SrCu₂In₅ (001) in C2/m, 4.0 Å thick film
functional: r2SCAN
density of states within about 0.2 eV of the Fermi level: 0.855 states/eV per atom

TiVW₄N₆ in Pm, neutral C at an interstitial site (Cᵢ), relative to the pure elements, supercell of 24 atoms
functional: r2SCAN
remark: doubtful
formation energy: 5.48 eV

MgSnP₂O₈ in C2/m, substitutional Si impurity at the P site (SiP), on 1 of 6 sublattice sites
functional: HSE06
lattice constant a: 7.983 Å
lattice constant b: 5.270 Å
lattice constant c: 6.552 Å
mean distance from the doped site to its 4 nearest neighbours: 1.627 Å
change in volume per atom: -0.413 %

MgAuSb (110) in F-43m, 9.1 Å thick film
functional: r2SCAN
mean distance to the nearest neighbour: 2.725 Å
distance between the film's outermost nuclei: 7.189 Å
shortest distance between two atoms: 2.621 Å

TiTaSb (100) in I4/mmm, 4.0 Å thick film
functional: PBEsol
surface energy: 1.83 J/m2

KNa₂Sb (110) in Fm-3m, 10.9 Å thick film
functional: rev-vdW-DF2
remark: doubtful: it includes the strain energy of another functional's geometry
surface energy: 0.42 J/m2

B2 CaPd, neutral O at an interstitial site (Oᵢ), supercell of 32 atoms, under calcium-rich conditions
functional: r2SCAN
formation energy: -3.92 eV

CsK₂ScP₂O₈ in P-3m1, neutral P interstitial (Pᵢ), 28 atoms per supercell
functional: r2SCAN
largest shift of a host atom: 1.165 Å

Nb₄Pd₅ in I4/mmm, neutral Pd-site vacancy (VPd) (next to 6 Nb and 6 Pd), 27 atoms per supercell
functional: HSE06
density of states within about 0.4 eV of the Fermi level: 0.573 states/eV per atom

RbKAuSb in P2₁/m, neutral Rb-site vacancy (VRb), 32 atoms per supercell
functional: r2SCAN+D4
net spin moment of the cell: 1 μB

Mg₅In₂Sn₂, slab cut parallel to the (001) plane, approximately 12 Å thick, indexed in the ordered unit cell, with Ga on the outermost In sites
functional: r2SCAN
work function: 3.78 eV

ordered Sn₀.₅Ge₀.₅O in P4/nmm, neutral Sn interstitial (Snᵢ), relative to the pure elements, supercell of 32 atoms
functional: optB88-vdW
remark: doubtful: it includes the strain energy of another functional's geometry
formation energy: 5.60 eV

Li₂NiO₂, slab cut parallel to the (0001) plane, thickness ~10 Å, Ag replacing the outermost Li atoms
functional: AM05
work function: 4.64 eV

double perovskite MgLa₂GeO₆, substitutional Mo impurity at the Mg site (MoMg), on 1 of 4 sublattice sites
functional: HSE06
computed widest gap near the Fermi level: 2.849 eV
computed gap between filled and empty levels: 1.963 eV
net spin moment of the cell: 2 μB
largest spin moment on one atom: 1.269 μB

CaPdPtGe₂ (100) in I-4m2, 6.4 Å thick film
functional: HSE06
density of states within about 0.2 eV of the Fermi level: 0.285 states/eV per atom

AgCu₆ in I4/mmm, substitutional Pt impurity at the Ag site (PtAg), on 1 of 5 sublattice sites
functional: WC
density of states within about 0.4 eV of the Fermi level: 0.283 states/eV per atom

Mg₂Y₃In in P4/mmm
functional: HSE06
remark: doubtful: it includes the strain energy of another functional's geometry
formation energy: -0.32 eV/atom

Pt3Pd2Ga in C2/m
functional: PET-MAD-S 1.6 (machine-learned potential)
remark: without LO-TO splitting
highest zone-center phonon frequency: 247 cm-1

Cs₂NpBr₆ (111) in Fm-3m, 6.3 Å thick film
functional: PBEsol
remark: doubtful: the run may have ended in a false, metastable or unconverged electronic or spin state
surface energy: 0.04 J/m2

TiMn₂Sb (110) in Fm-3m, 8.5 Å thick film
functional: BEEF-vdW
remark: doubtful
work function: 4.36 eV

NbTi3O8 in Pmm2, F substituting for O (site 2 of 6), 1 in 16
functional: PBEsol
density of states within about 0.4 eV of the Fermi level: 0.589 states/eV per atom

Ti2WTa2C5 in R-3m, neutral Ti vacancy, 40-atom cell, from the pure elements
functional: rMS-RPBEl
remark: doubtful: it includes the strain energy of another functional's geometry
formation energy: 5.77 eV

Hf₂ZrN₂ (11-20) in R3m, 6.4 Å thick film
functional: HSE12s
remark: doubtful: it includes the strain energy of another functional's geometry
surface energy: 2.39 J/m2

Fe₂Pd₅ (001) in C2/c, 7.0 Å thick film
functional: HSE06
work function: 4.60 eV